compound, case, theory, remark, initial-state O 1s core-level binding energy shift relative to the O average in the defect-free film [eV], initial-state O 1s core-level binding energy shift relative to the same atom in the defect-free structure [eV]
underdense amorphous InGaZnO4 of density 5.24 g/cm³, "O atom (bonded to 1 In and 2 Ga; 3.26 Å from the defect) at an O vacancy (charge +2; the missing O was bonded to 1 Ga and 2 Zn; nearest metals Zn at 2.1 Å, Zn at 3.1 Å, Zn at 3.3 Å, Zn at 3.4 Å and In at 3.4 Å)", DFT-r2SCAN, "not checked against measurements; a learned potential made the glass; includes a lasting rearrangement of the glass; without the cell's charged background, about 0.2 eV higher per unit of positive charge; with the core hole its sign may differ", 0.53, 0.04